Q: What does TASK give for Ga3AlP2Sb2 (space group Amm2, orthorhombic)?
A: The CBM effective mass is 0.18 mₑ.

Task: estimate the mTASK result for NaHgBiS4 (space group I-4).
Answer: CBM effective mass 1.24 mₑ